Simulation summary

r²SCAN predicts that PtTe in R-3m has a shear modulus of 25 GPa and an elastic modulus of 65 GPa.

r²SCAN gives Al1 As3 Be1 Si1 in C2 a shear modulus of 55 GPa and an elastic modulus of 134 GPa.